With PBEsol+D3(BJ), we obtain for a two-dimensional structure of ordered GaSe0.5S0.5 in P3m1 (1L) (remark: doubtful) an electron affinity χ of 3.53 eV.
Calculations on the (010) surface of Ga3AlAs4 in Cm (5.9 Å film) with DFT-PBE yield an electron affinity χ of 4.37 eV.
Calculations on a sheet of rhombohedral Bi2Se3 in R-3m (3 layers) with r²SCAN+D3(BJ) yield an electron affinity χ of 5.04 eV.
With DFT-r2SCAN, we obtain for the (11-20) surface of wurtzite CdO in P63mc (5.5 Å film) an electron affinity χ of 4.75 eV.
With DFT-PBE, we obtain for a two-dimensional structure of GeSb2Se2Te2 (remark: doubtful) an electron affinity χ of 4.57 eV.
Calculations on the (010) facet of GeSi5 in Imm2 (hydrogen-terminated film, 17.4 Å thick) with DFT-PBE yield an electron affinity χ of 3.73 eV.
Calculations on the (110) surface of Cs2HgO2 in I4/mmm (12.8 Å film) with HSE06@PBE yield an electron affinity χ of 1.30 eV.
With DFT-PBEsol, we obtain for the (100) surface of In5As4Sb in I-4m2 (4.4 Å film) an electron affinity χ of 3.74 eV.